Calculated properties

DFT-PBEsol run on Ru2Ni4Al2C (ruthenium nickel aluminum carbide) (P4/mmm, #123) finished: computed band-gap energy = 0.0 eV
DFT-PBEsol run on TiB (titanium monoboride) (Cmcm, #63) finished: computed band-gap energy = 0.0 eV [observed: TiB (Pnma): band gap 0 eV (a metal, no gap)]